DFT results

We ran HSE on the (11-20) PdCo6Fe surface (P3m1, #156) (6.3 Å thick) (remark: doubtful: it includes the strain energy of another functional's geometry) and found that its surface energy σ is 1.48 J/m^2.

When a neutral cadmium vacancy (site 3 of 4) in ZnCd4Mg2Se7 (R3m, #160) (simulation box of 42 atoms) is calculated with r²SCAN (remark: doubtful: the moment doesn't fit the electron count, so bands are partly filled on this k-mesh), the total spin moment m_s of the cell is 1.749 μ_B and the maximum spin magnetic moment on a single atom is 0.408 μ_B.